Computed values

gaseous MoBr(CO)2, name: bromodicarbonylmolybdenum | ωB97X-D3(BJ) (remark: a ground state's spin is unsure) | internuclear separation R(Mo–Br) 2.447 Å | distance from the molybdenum centre to a ligand carbon atom 1.997 Å | Br–Mo–C interatomic angle 138 degrees | C-Mo-C bond angle 84 degrees
gas-phase protolysis MoO2Br2 + CH3CH(CH3)OH → MoO2(CH3CH(CH3)O)Br + HBr | ωB97X-D3(BJ) | internuclear separation of the reacting Mo–Br bond in the first reactant 2.38 Å | Mayer's bond order for the reacting molybdenum-bromine bond in the first-listed reactant 1.03 | first reactant's Hirshfeld charge on molybdenum 0.83 e | internuclear distance of the reacting H–O bond in the second reactant 0.96 Å | MBO of the reacting H–O bond in reactant 2 0.98
gas-phase reaction MoO2Br2 + SiH(OSiH3)3 → MoO2(Si(OSiH3)3)Br + HBr, second reactant: a molecular model of a hydride; surface modeled: silica | ωB97X-D3(BJ) | internuclear separation of the reacting Mo–Br bond in the first reactant 2.38 Å | Mayer's bond order for the reacting molybdenum-bromine bond in the first-listed reactant 1.03 | first reactant's Hirshfeld charge on molybdenum 0.83 e | internuclear distance of the reacting H–Si bond in the second reactant 1.47 Å | MBO of the reacting H–Si bond in reactant 2 0.97
the reactant complex of the gas-phase ligand exchange MoBr4 + AlH(CH3)2 → MoHBr3 + Al(CH3)2Br, triplet | ωB97X-D3(BJ) | Mo–Br distance (bond broken in the reaction) 2.46 Å | Mo–Br Mayer BO (bond cleaved in the reaction) 0.86 | Al–H distance (bond broken in the reaction) 1.58 Å | Al–H Mayer BO (bond cleaved in the reaction) 0.97 | r(Mo–H) for the bond made in the reaction 3.59 Å | Mayer bond index of the Mo-H bond that the reaction creates 0.00
insertion MoO₂Br₂(g) + SiCl₂(g) → MoO₂(SiBrCl₂)Br(g) | ωB97X-D3(BJ) (remark: a species has a lower, rearranged form) | product Mo-Br distance for the bond that was broken 3.77 Å | Mayer's bond order for the ruptured molybdenum-bromine bond in the reaction product 0.06 | Mo-Si distance in the product (new bond) 2.53 Å | Mayer bond order of the new Mo-Si bond in the product 0.89 | Si-Br distance in the product (new bond) 2.19 Å | Mayer bond order of the new Si-Br bond in the product 1.20
product complex for the gas-phase abstraction reaction MoBr₄ + SiH₃ → MoBr₃ + SiH₃Br, total spin 3/2 | ωB97X-D3(BJ) | Mo–Br distance (bond broken in the reaction) 2.71 Å | Mo–Br Mayer BO (bond cleaved in the reaction) 0.43 | r(Si–Br) for the bond made in the reaction 2.27 Å | Mayer bond index of the Si-Br bond that the reaction creates 0.93